Computed values

According to B2GP-PLYP-D3(BJ)//ωB97X-D3(BJ), the dissociative (e,2e) reaction of gas-phase ZnBr yielding Zn⁺ and atomic Br (remark: not checked against measurements) has a thermochemical threshold at 0 K of 10.91 eV. According to r2SCAN-D4//ωB97X-D3(BJ), the gas-phase dissociative electron attachment e⁻ + ZnCpMe → ZnMe⁻ + Cp (remark: not checked against measurements) has a thermochemical threshold at 0 K of 2.20 eV. According to PBE0-D3(BJ)//ωB97X-D3(BJ), the gas-phase dissociative ionization e⁻ + SiCl2(NHMe2) → SiCl(NHMe2) + Cl⁺ + 2 e⁻ (remark: not checked against measurements) has a thermochemical threshold at 0 K of 17.36 eV. According to ωB97M-V//ωB97X-D3(BJ), the gas-phase ion-pair formation e⁻ + BH2(OEt) → BH2⁻ + OEt⁺ (rearranged) + e⁻ (remark: not checked against measurements; a ground state's spin is unsure) has a thermochemical threshold at 0 K of 12.00 eV. At the PBE0-D3(BJ)//ωB97X-D3(BJ) level, the gas-phase ion-pair formation e⁻ + HfCl2(NMe2) → HfCl(NMe2)⁺ + Cl⁻ + e⁻ (remark: not checked against measurements) shows a thermochemical threshold at 0 K of 8.18 eV. According to ωB97M-V//ωB97X-D3(BJ), the O⁻ + SBr₂⁺ ion-pair channel of gas-phase SOBr₂ under electron impact (remark: not checked against measurements) has a thermochemical threshold at 0 K of 11.82 eV. According to r2SCAN-D4//ωB97X-D3(BJ), the gas-phase ion-pair formation e⁻ + GeF4(NHMe2) → GeF4⁻ + HNMe2⁺ + e⁻ (remark: not checked against measurements) has a thermochemical threshold at 0 K of 7.42 eV. According to B2GP-PLYP-D3(BJ)//ωB97X-D3(BJ), the gas-phase dissociative electron attachment e⁻ + SnMe2(NMe2) → SnMe2⁻ + NMe2 (remark: not checked against measurements) has a thermochemical threshold at 0 K of 0.88 eV. According to r2SCAN-D4//ωB97X-D3(BJ), the gas-phase dissociative ionization e⁻ + MeCHO → CH3CO + H⁺ + 2 e⁻ (parent molecule: acetaldehyde) has a thermochemical threshold at 0 K of 17.22 eV. According to B2GP-PLYP-D3(BJ)//ωB97X-D3(BJ), the gas-phase dissociative ionization e⁻ + SnCpMe3 → SnCpMe2 + CH3⁺ + 2 e⁻ (remark: not checked against measurements) has a thermochemical threshold at 0 K of 12.63 eV. According to r2SCAN-D4//ωB97X-D3(BJ), the gas-phase dissociative electron attachment e⁻ + MoOCl(NEtMe) → MoCl(NEtMe)⁻ + O (remark: not checked against measurements; a ground state's spin is unsure) has a thermochemical threshold at 0 K of 5.65 eV. According to PBE0-D3(BJ)//ωB97X-D3(BJ), the gas-phase electron-impact dissociative ionization GeCl(NH₂)₃ + e⁻ → NH₂⁺ + GeCl(NH₂)₂ + 2e⁻ (remark: not checked against measurements) has a thermochemical threshold at 0 K of 14.66 eV.